When a Ga atom (bonded to 4 O; 3.31 Å from the defect) at an O vacancy (charge 0; the missing O was bonded to 2 Ga and 1 Zn; nearest metals Ga at 1.4 Å, Zn at 1.9 Å, Ga at 2.0 Å, Ga at 3.3 Å and Ga at 3.4 Å) in amorphous GaZnO_x (Ga/Zn = 1/1) is calculated with r2SCAN (remark: such values missed their lab check; a learned potential made the glass), the C_Q(⁷¹Ga) is 18.9 MHz and the electric field gradient asymmetry parameter is 0.13.
When a Ga atom (bonded to 4 O; 3.44 Å from the defect) (the higher in coupling of 2 such) at an O vacancy with one H 2.2 Å away (charge -1; as H on metal; the missing O was bonded to 3 Ga; the metals nearest to the vacant site are Ga at 1.5 Å, Ga at 1.6 Å, Ga at 2.2 Å, In at 3.2 Å and Ga at 3.4 Å) in amorphous InGaO_x (In/Ga = 1/5) is calculated with LAK on r2SCAN geometries (remark: such values missed their lab check; a learned potential made the glass; metals trap two of the electrons, and in HSE06 such forms are almost never as stable as charge +1), the C_Q(⁷¹Ga) is 11.1 MHz.
When a Ga atom (bonded to 4 O; 3.90 Å from the defect) at an O vacancy holding two H (charge +2; as one H on metal and a hydroxyl; the missing O was bonded to 3 In and 1 Ga; nearest metals In at 2.1 Å, Ga at 2.2 Å, In at 2.2 Å, In at 2.5 Å and In at 3.4 Å) in amorphous InGaO_x (In/Ga = 3/1) is calculated with r2SCAN (remark: such values missed their lab check; a learned potential made the glass), the C_Q(⁷¹Ga) is -15.7 MHz and the electric field gradient asymmetry parameter is 0.81.
We ran r2SCAN with semicore states on a Ga atom (bonded to 4 O at 1.84 to 1.89 Å) in amorphous GaZnO_x (Ga/Zn = 2/1) (quenched structure 6, no defects) (remark: such values missed their lab check; a learned potential made the glass) and found that its C_Q(⁷¹Ga) is -16.4 MHz.